rhombohedral BaTiO3 (space group R3m), substitutional Cd on the Ti site (Cd(Ti)) by r2SCAN with HSE06 band edges (remark: a further charge may be stable) -> maximum stable charge state, q_max 0.00 e, lowest charge state that is stable -2 e
yttrium aluminum garnet (Y3Al5O12), Fe interstitial (Fe(i)) by r2SCAN with HSE06 band edges (remark: a lower state may be missing; the carriers may be the host's own; a charge may not be stable) -> maximum stable charge state, q_max 4 e
1T-HfS2 (space group P-3m1), Br on S's site by DFT-HSE06 (remark: a further charge may be stable; this method missed its lab check) -> maximum stable charge state, q_max 1 e, lowest charge state that is stable 0.00 e
monoclinic GaAl7N8 (space group Cm), substitutional Ca on the Ga site (Ca(Ga)), alloy with an ordered atomic arrangement by DD-RSH-CAM (remark: a lower state may be missing; a further charge may be stable; this method missed its lab check) -> maximum stable charge state, q_max 2 e, lowest charge state that is stable -1 e